DFT results

AlAs (F-43m) at 6.25% Zn occupancy of the Al site (1.4×10²¹ Zn atoms per cm³), neutral dopants arranged periodically, fixed undoped r2SCAN cell, without spin-orbit interaction by r2SCAN (remark: not checked against measurements) → number of mobile holes per impurity atom 1
Mg-substituted GaAlAs2 (P-4m2, 12.5% of the Al sublattice, dopant concentration 1.4×10²¹ cm⁻³), chemically ordered alloy, periodic neutral impurities, r2SCAN lattice of the undoped host, spin-orbit coupling neglected by HSE06 on r2SCAN geometries (remark: not checked against measurements) → number of mobile holes per impurity atom 1, calculated Eg (undoped host) 1.824 eV
ZnSe (F-43m) with Cu on 6.25% of the Zn sites (1.4×10²¹ cm⁻³), periodic array of neutral dopants, at the undoped r2SCAN lattice, no spin-orbit coupling by HSE06 on r2SCAN geometries (remark: not checked against measurements; one dopant per cell can't show mixed charge states) → number of mobile holes per impurity atom 1
SiGe (F-43m) at 6.25% Zn occupancy of the Si site (1.5×10²¹ Zn atoms per cm³), chemically ordered alloy, periodic neutral impurities, r2SCAN lattice of the undoped host, spin-orbit coupling neglected by r2SCAN (remark: not checked against measurements) → number of mobile holes per impurity atom 2
2H-phase WSe2 (P63/mmc) with 4.17% Ti-for-W substitution (dopant concentration 6.7×10²⁰ cm⁻³), bulk layered host at its undoped r2SCAN+rVV10 lattice constants, regularly spaced neutral dopants, without spin-orbit effects by r2SCAN on r2SCAN+rVV10 geometries (remark: not checked against measurements; one dopant per cell can't show mixed charge states) → number of mobile holes per impurity atom 2
Fd-3m germanium host with vanadium impurities at 3.12% occupancy of the Ge site (1.4×10²¹ cm⁻³), neutral dopants in a periodic supercell, undoped r2SCAN lattice parameters, without SOC, CBM taken at L by LAK on r2SCAN geometries (remark: not checked against measurements) → number of mobile holes per impurity atom 1